First-principles data

| formula | space group | system | theory | remark | V/N [Å³ per atom] |
|---|---|---|---|---|---|
| Ca3GaO | Pm-3m | +1.6% biaxial strain in the (001) plane | DFT-PBEsol | doubtful: the k-mesh, or the interpolation on it, may be too coarse | 21.6 |